Computed values

ωB97M-V//PBE0-D3(BJ) run on gas-phase reaction ScCp2(OtBu) → ScCp2 + OtBu (remark: not checked against measurements; unsure, as CCSD(T) disagrees) finished: bond dissociation enthalpy at 298 K = 440.2 kJ/mol, ΔG_r at 298 K and 1 bar = 382 kJ/mol, ΔG_r at 500 K and 1 bar = 342 kJ/mol, ΔG_r at 700 K and 1 bar = 302 kJ/mol
RPBE on r2SCAN geometries run on Si3N4, recoiling N atom, β-Si3N4 structure, on a threefold axis, bonded to 3 Si, 182-atom cell at 0 K, kicked along [-0.17 -0.01 0.19 -1], 70° from pointing at a bonded neighbour, on a line that passes 1.2 Å from the N atom 3.8 Å ahead, one trajectory after a recoil of 15.7 eV (remark: not checked against measurements) finished: total formation energy of the relaxed residual defects = 7.76 eV
PBEsol + Boltzmann transport with a constant mean free path run on Ti2AlC MAX phase in P63/mmc, r2SCAN structure (remark: the same calculation in r2SCAN missed its lab check; so anisotropic that a polycrystal's value can lie far from the mean) finished: low-field ordinary Hall constant at 295 K for a field applied along the a direction (positive if hole-like) = -1.75 ×10⁻¹⁰ m³/C, ordinary Hall coefficient R_0 in the low-field limit (T = 295 K, H ∥ c, negative for electrons) = 2.15 ×10⁻¹⁰ m³/C, ordinary Hall coefficient R_0 in the weak-field limit at 295 K, averaged over directions (negative for electron-like carriers) = -0.453 ×10⁻¹⁰ m³/C
r²SCAN run on amorphous InGaZnO4 quenched at 3 K/ps, Ga atom (bonded to 5 O; 2.66 Å from the defect) at interstitial H (charge +1; as a hydroxyl; nearest metals Ga at 2.3 Å, Ga at 2.7 Å, In at 2.8 Å, Zn at 2.9 Å and In at 3.0 Å) (remark: such values missed their lab check; a learned potential made the glass; includes a lasting rearrangement of the glass) finished: ⁷¹Ga QCC (C_Q) = 7.2 MHz, asymmetry parameter η of the electric field gradient tensor = 0.80
PBEsol on HSE06 geometries run on hexagonal GaN, titanium at an interstitial site (Ti(i)), charge +2, spin 1, about C3v symmetry, nucleus: Ga with 4 N at 1.82 to 2.12 Å and 1 Ti at 2.34 Å, 2.34 Å from the atom with the most spin, mean of 3 alike finished: ⁶⁹Ga nuclear quadrupole coupling eQV_zz/h = -63.5 MHz, Voronoi spin population of the atom = 0.048 electrons
r2SCAN ΔSCF run on a-InGaZnO (In:Ga:Zn = 2:1:2), Zn atom (with a share of the trapped electrons; neighbours O at 1.96, 1.99 and 2.08 Å; nearest metal Zn at 2.46 Å; 2.44 Å from the defect) at interstitial H (charge -1; as a hydroxyl; nearest metals Ga at 2.4 Å, Zn at 2.4 Å, Zn at 2.6 Å, Zn at 2.7 Å and Zn at 2.9 Å) (remark: not checked against measurements; a learned potential made the glass; metals trap two of the electrons, and in HSE06 such forms are almost never as stable as charge +1; includes a lasting rearrangement of the glass; without the cell's charged background, about 0.2 eV higher per unit of positive charge) finished: core-electron binding energy shift ΔCEBE of Zn 2p from the Zn mean in the defect-free film = 0.25 eV
GGA-PBEsol run on carbon substituted for silicon at the (011) twin boundary in C54-structured TiSi2, A = 1.13 nm² per solute, unit cell set with c > b > a (remark: not checked against measurements) finished: lowest segregation energy, referenced to a substitutional site in bulk TiSi2 (negative values favour segregation) = -0.78 eV
scalar-relativistic r2SCAN run on isolated neutral Ru–La atom pair, collision: head-on, energy: CM frame, electronic state: lowest found (remark: not checked against measurements) finished: classical turning point at 300 eV = 0.964 Å, classical turning point at 1000 eV = 0.715 Å, classical turning point at 3000 eV = 0.519 Å
PBEsol ΔSCF on r2SCAN geometries run on O-enriched TiN(001)/monoclinic ZrO2(010)/TiN(001) heterostructure (O excess of 5.5 nm⁻²), O atom (bonded to 3 Ti at 1.88 to 2.05 Å; bonded to the added Ti; 1.8 Å into the monoclinic ZrO2(010) from the electrode's outer plane) at Ti on Zr's site (3.0 Å into the monoclinic ZrO2(010) from the electrode's outer plane) in a stack (remark: atoms' shifts narrowly missed their lab check; one small model of the interface; the oxide's binding energies are probably too high) finished: XPS binding energy of O 1s with respect to the Fermi level, calibrated to a single experimental line = 530.04 eV
HSE06-D3(BJ)//r2SCAN+rVV10 with a ωB97M-V cluster correction run on (111)-oriented silicon in which every top surface atom carries one H atom, etch step (*Si)SiHCl2 + HF(g) → *SiH + SiHCl2F(g) (HF breaking the last Si-Si back bond), A_cell = 1.15 nm² (remark: not checked against measurements) finished: adsorption energy of the pre-reaction complex (negative if exothermic) = -0.19 eV, relative energy of the separated products (separated reactants = 0) = -1.04 eV, reaction energy from separated reactants to adsorbed products = -1.31 eV, desorption energy of the gas-phase product = 0.27 eV
RPBE-D3(0) on r2SCAN+rVV10 geometries run on individual NH3 molecule on an unsupported, one-atom-thick h-BN membrane perforated by removing one six-atom ring, with each of the 6 rim atoms bonded to one hydrogen atom (remark: r2SCAN+rVV10 missed its lab check on the few such cases measured; the molecule pulls one of the sheet's atoms from its place; one such state, which may not be the lowest) finished: energy relative to the free gas (chemisorbed) = -0.30 eV
r²SCAN run on a-InGaZnO (In:Ga:Zn = 5:1:3), O atom (bonded to 3 In and 1 Zn; 3.38 Å from the defect) at interstitial H (charge +1; as a hydroxyl; nearest metals Zn at 2.2 Å, Ga at 2.5 Å, In at 2.7 Å, In at 2.7 Å and In at 2.7 Å) (remark: not checked against measurements; a learned potential made the glass; the structure isn't a minimum in HSE06; without the cell's charged background, about 0.2 eV higher per unit of positive charge; with the core hole its sign may differ) finished: initial-state contribution to the O 1s binding energy shift from the average over O atoms in the defect-free film = 0.01 eV, defect-induced initial-state shift in the O 1s binding energy of the same atom = 0.20 eV